Computed values

* orthorhombic germanium selenide: optB86b-vdW computed monolayer Eg,dir − Eg 0.01 eV, single-layer E_vac − E_VBM (E_vac − EF for a metal) 4.61 eV, ΔE_vac across an isolated layer 0.00 eV, computed band gap increase from bulk to freestanding monolayer 0.49 eV, total magnetic moment per area of an isolated single layer 0 μB per nm²